DFT results

formula	space group	system	theory	remark	heat of formation [eV per atom]	experimental value
BaAl₂B₂O₇	R32	-	GGA-PBEsol	-	-2.87	-
Hf₆TaC₇	C2/m	-	PET-OMAD-S (machine-learned potential)	-	-1.00	-
Sc₃In₂GaN₆	C2/m	-	GGA-PBEsol	doubtful: it includes the strain energy of another functional's geometry	-0.94	-
YInCl2	R3m	-	PBE+D3(BJ)	-	-1.19	-
VMnB2	Amm2	-	GGA-PBE	doubtful: it includes the strain energy of another functional's geometry	-0.66	-
HfZr₂W₃N₆	P3	-	MACE-MPA-0 (machine-learned potential)	-	-0.78	-
zinc blende InP	-	-	SevenNet-l3i5 (machine-learned potential)	-	-0.22	formation enthalpy -88.7 kJ/mol (298 K)
MnPS3	C2/m	-	rev-vdW-DF2	not the ground state	-0.45	-
CdAlCrS₄	Imma	-	GGA-PBE	-	-0.85	-
Hf₃SiO₈	Immm	-	r²SCAN	-	-3.54	-
AlIn₄GaSe₆	-	free-standing 2D crystal	LAK	doubtful: it includes the strain energy of another functional's geometry	-0.71	-
Mn₂RuPtP₂	Pmn2₁	-	r²SCAN	doubtful: it includes the strain energy of another functional's geometry	-0.58	-